Calculated properties

When a neutral Se-site vacancy (V(Se)) (site 1 of 2) in PdPtS₂Se₂ (P2₁) (24-atom supercell, referenced to the pure elements) is calculated with PBE (remark: doubtful: it includes the strain energy of another functional's geometry), the E_f is 2.1 eV.